niobium by DFT-PBEsol → incompressibility 182 GPa [measured: bulk modulus = 170.3 GPa (bcc, polycrystal, 298 K)]
Ni5Pt3GeSi7 (Pm) by PET-OMat-S (machine-learned potential) → incompressibility 163 GPa